the gas-phase dissociative ionization e⁻ + RhCp(CO)(OH2) → Rh(CO)(OH2) + Cp⁺ + 2 e⁻; r2SCAN-D4//ωB97X-D3(BJ) (remark: not checked against measurements); 0 K thermochemical threshold energy: 11.06 eV